{"compound": "threefold-coordinated Si atom with one dangling bond and three N neighbours, near the interface between Si₃N₄ and the polar faces of Al₀.₂₅Ga₀.₇₅N", "system": "5.1 Å into the amorphous Si3N4 from interface 2, the N face, (000-1), of Al0.25Ga0.75N against Si3N4, total charge 0, reaction: Si• + H2 → Si-H + H", "method": "r2SCAN + transition-state theory with a kT/h prefactor", "remark": "one path at one site in one model; not checked against measurements", "log10(k_forward [s⁻¹]), ZPE included, at 125 °C": 9.5, "log10(k_forward [s⁻¹]), ZPE included, at 400 °C": 11.1}
{"compound": "InRhCa", "space_group": "Pnma", "system": "r2SCAN structure, axes b < a < c", "method": "r2SCAN + SOC + Boltzmann transport with a constant mean free path", "remark": "not checked against measurements", "orbital MR (B ⊥ I, Bλ = 100 T nm, three-axis average) [%]": 4.1, "orbital MR (B ⊥ I, Bλ = 1000 T nm, three-axis average) [%]": 72, "ordinary (orbital) longitudinal magnetoresistance averaged over three axes at a field–mean-free-path product of 100 T nm [%]": 1.4, "ordinary (orbital) longitudinal magnetoresistance averaged over three axes at a field–mean-free-path product of 1000 T nm [%]": 21}
{"compound": "2H-MoSe2", "space_group": "P63/mmc", "system": "P on Mo's site", "method": "hybrid DFT (HSE06)", "nearest-neighbour distance d_NN of P (neighbour: Se), charge +1 [Å]": 2.36, "magnitude of the P displacement from its lattice site for defect charge +1 [Å]": 0.81, "nearest-neighbour distance d_NN of P (neighbour: Se), charge 0 [Å]": 2.35, "magnitude of the P displacement from its lattice site for defect charge 0 [Å]": 0.80, "nearest-neighbour distance d_NN of P (neighbour: Se), charge -1 [Å]": 2.36, "magnitude of the P displacement from its lattice site for defect charge -1 [Å]": 0.78}
{"compound": "CF4 adsorbed on bare cubic TaN(100), distorted", "system": "coverage 0.65 per nm², intact", "method": "r2SCAN+rVV10", "remark": "the program warned about an electronic state; the thin slab distorts; the surface is metastable, as it has a lower form; at best metastable, as a reacted form is lower in r2SCAN+rVV10", "substrate deformation energy E_def,sub [eV]": 0.00, "energy cost of distorting the adsorbate from its free geometry to its adsorbed geometry [eV]": 0.01, "adsorbate-slab interaction energy, excluding deformation energies [eV]": -0.34, "non-local van der Waals contribution to the adsorption energy [eV]": -0.23, "ΔE_ZPE on adsorption [eV]": 0.01, "highest harmonic vibrational frequency of the adsorbate [cm-1]": 1257}